formula, symmetry, case, theory, remark, result
NbWTi2O8, "Immm, no. 71", "(001) surface, 3.4 Å thick film", r2SCAN, -, density of states within about 0.2 eV of the Fermi level 0.506 states/eV per atom
Mn, "Fm-3m, no. 225", "(001) surface, 14.0 Å thick film", PBE, doubtful, density of states within about 0.2 eV of the Fermi level 1.651 states/eV per atom
NaAlSi, -, "thin film exposing the (100) face, t ≈ 8 Å, outermost Al atoms replaced with Mg", r2SCAN, -, density of states within about 0.2 eV of the Fermi level 0.501 states/eV per atom
PdTa2S5Se, Cm, "sheet, 2 layers", PBE+D3(BJ), "doubtful: the k-mesh, or the interpolation on it, may be too coarse", density of states within about 0.2 eV of the Fermi level 0.147 states/eV per atom
InTe, Fm-3m, "(001) surface, 9.4 Å film", PW91, -, density of states within about 0.2 eV of the Fermi level 0.439 states/eV per atom
CoI2, "P-3m1, no. 164", "2D sheet, thickness 1 layer", rev-vdW-DF2, -, density of states within about 0.2 eV of the Fermi level 0.864 states/eV per atom; spin polarisation near the Fermi level 99.08 %; largest spin moment on one atom 0.893 μB
NiCu3, Pmmm, "(110) surface, 6.1 Å film", PBE, doubtful, density of states within about 0.2 eV of the Fermi level 0.491 states/eV per atom
TaNbS4, "Cm, no. 8", "2D sheet, thickness 1 layer", PW91, -, density of states within about 0.2 eV of the Fermi level 0.759 states/eV per atom
CsCl-type LiPd, -, -, revPBE, -, density of states within about 0.2 eV of the Fermi level 0.316 states/eV per atom; mean Fermi velocity 7.891 10⁵ m/s
3R-Nb2CS2, -, "2D sheet, thickness 1 layer", PBE+D3(BJ), -, density of states within about 0.2 eV of the Fermi level 0.290 states/eV per atom
LiIr, "P-6m2, no. 187", "(11-20) surface, 5.3 Å thick film", RPBE, -, density of states within about 0.2 eV of the Fermi level 0.739 states/eV per atom
LuReNiAl, "F-43m, no. 216", "(110) surface, 6.7 Å thick film", PBE, -, density of states within about 0.2 eV of the Fermi level 1.014 states/eV per atom
MoAsI, "R3m, no. 160", -, LDA, -, density of states within about 0.2 eV of the Fermi level 0.245 states/eV per atom; mean Fermi velocity 3.531 10⁵ m/s
CsTaTe3, "P63/mmc, no. 194", "(10-10) surface, 20.7 Å thick film", PBEsol, -, density of states within about 0.2 eV of the Fermi level 0.394 states/eV per atom
rhombohedral Sb, "R-3m, no. 166", "(10-11) surface, 7.2 Å thick film", optB86b-vdW, -, density of states within about 0.2 eV of the Fermi level 0.166 states/eV per atom
TiVGe2Si2, "C2, no. 5", "(100) surface, 4.2 Å thick film", PBEsol, -, density of states within about 0.2 eV of the Fermi level 0.595 states/eV per atom
LuLa, -, "(11-20) film, about 11 Å thick, with Ca for the outermost La", optB88-vdW, -, density of states within about 0.2 eV of the Fermi level 1.472 states/eV per atom
hcp Pd, -, "(10-10) surface, 9.4 Å thick film", PW91, -, density of states within about 0.2 eV of the Fermi level 1.657 states/eV per atom
1T-TiSe2, P-3m1, "sheet, 1 layer", optB88-vdW, -, density of states within about 0.2 eV of the Fermi level 0.249 states/eV per atom
AuGa2, -, "(111) film, about 7 Å thick, with Ge for the outermost Ga", PBE, -, density of states within about 0.2 eV of the Fermi level 0.499 states/eV per atom
PdNiSi2, P21/m, "(001) surface, 17.8 Å film", PBEsol, -, density of states within about 0.2 eV of the Fermi level 0.383 states/eV per atom
hexagonal close-packed Zr, -, "(10-10) surface, 11.0 Å thick film", r2SCAN, -, density of states within about 0.2 eV of the Fermi level 1.266 states/eV per atom
Co3Ni, "P4/mmm, no. 123", "(110) surface, 6.9 Å thick film", vdW-DF-cx, -, density of states within about 0.2 eV of the Fermi level 1.260 states/eV per atom; spin polarisation near the Fermi level -73.68 %; largest spin moment on one atom 1.832 μB
NbTiN2, "P-3m1, no. 164", "(10-10) surface, 5.0 Å thick film", AM05, -, density of states within about 0.2 eV of the Fermi level 0.601 states/eV per atom